Relaxed structures from a DFT study of the aqueous cleavage of the Cd-S bond of Cd(OH)(H2O)2-SH (a cluster model of CdS) by water; 3 further explicit waters, hydrolysis

They can include metastable forms and fragments. Learned potentials proposed many of the starting structures.

The reactants' complex (1 Cd, 14 H, 7 O and 1 S atoms, singlet), relaxed in B3LYP-D4 in a continuum of water:
23
pbc="F F F"
O 0.042 2.117 -0.323
Cd -1.086 0.935 1.394
O -0.912 0.328 -2.176
O 0.924 -0.219 1.916
S -1.821 2.387 3.214
O 2.46 0.816 -0.123
O -1.834 -0.617 0.079
O 0.099 -2.35 0.39
O 1.443 -1.115 -1.732
H 0.658 -0.623 -2.06
H -1.407 -0.077 -1.395
H -1.54 0.391 -2.91
H 1.609 0.172 1.325
H 0.752 -1.108 1.524
H -3.083 1.913 3.234
H 2.227 0.102 -0.776
H 3.392 1.037 -0.264
H -2.768 -0.81 0.244
H -0.161 -3.26 0.594
H -0.75 -1.818 0.271
H 0.983 1.831 -0.261
H 1.064 -1.694 -1.032
H -0.291 1.662 -1.133

The products' complex (1 Cd, 14 H, 7 O and 1 S atoms, singlet), relaxed in B3LYP-D4 in a continuum of water:
23
pbc="F F F"
O 0.212 -1.665 -1.267
Cd 0.118 0.038 0.331
O -1.114 1.429 -0.799
O 2.102 0.96 -0.58
S 0.066 -2.694 3.635
O 0.768 3.093 -1.548
O -1.564 -0.292 -2.757
O -1.573 -1.062 1.535
O 1.324 -0.232 2.241
H -0.436 -1.319 -1.941
H -0.168 -2.494 -0.936
H -1.876 1.732 -0.283
H 1.783 1.811 -0.984
H 2.733 1.214 0.111
H -0.397 -2.035 4.716
H 0.74 3.182 -2.513
H -0.045 2.548 -1.302
H -1.224 0.08 -3.584
H -1.476 0.442 -2.073
H -2.097 -1.646 0.964
H -1.147 -1.662 2.221
H 2.266 -0.383 2.061
H 1.004 -1.043 2.754

A reactant or product on its own (1 Cd, 6 H, 3 O and 1 S atoms, singlet), relaxed in B3LYP-D4 in a continuum of water:
11
pbc="F F F"
O -1.23 -1.822 -0.139
Cd -0.392 0.016 0.456
O -0.265 1.089 -1.719
O 1.861 -0.698 -0.098
S -0.197 1.925 1.953
H -2.019 -1.991 0.397
H -0.27 0.427 -2.43
H -1.048 1.638 -1.887
H 1.962 -1.656 0.026
H 2.52 -0.301 0.495
H -0.922 1.372 2.946

A reactant or product on its own (1 Cd, 6 H and 4 O atoms, singlet), relaxed in B3LYP-D4 in a continuum of water:
11
pbc="F F F"
O 1.796 -0.523 0.118
Cd -0.299 0.666 -0.13
O -0.292 1.521 1.779
O -0.518 0.55 -2.206
O -1.439 -1.416 0.369
H 2.28 -0.572 -0.722
H -0.865 2.301 1.773
H -0.671 1.44 -2.554
H 2.397 -0.06 0.724
H -1.096 -1.83 1.177
H -1.293 -2.076 -0.329
